PBEsol + defect scattering theory run on ScAl (Pm3̄m) (remark: not checked against measurements; may not be converged with the cell's size; it's magnetic in only some functionals) finished: off-stoichiometry residual resistivity coefficient per at.% Sc excess, for Sc atoms occupying Al sites at low defect concentration = 20.5 uOhm cm